Simulation summary

* β-gallium sesquioxide in #12, Si replacing Ga adjacent to Si replacing Ga: r²SCAN binding energy of the complex (positive means attraction) for Si_{Ga} (q = +1) + Si_{Ga} (q = +1) ⇌ (Si_{Ga}-Si_{Ga}) (q = +2) -0.30 eV